Computed values

* NaMnBi (P4/nmm, tetragonal): DFT-HSE06 calculated Eg^dir 1.11 eV
* C18H16O5S (P-1, triclinic): DFT-HSE06 calculated Eg^dir 3.40 eV, calculated band gap with SOC 3.28 eV
* TlCu2SnBr8 (P-1, triclinic): DFT-HSE06 calculated Eg^dir 0.93 eV, calculated band gap with SOC 0.92 eV
* Sr2InRhO5 (Cmc21): DFT-r2SCAN calculated Eg^dir 1.50 eV